Simulation summary

Ga3InTe10 in #8 by r2SCAN+D3(BJ) → enthalpy of mixing ΔH_mix from the Cmc21 end members Ga2Te5 and In2Te5 5.278 meV per atom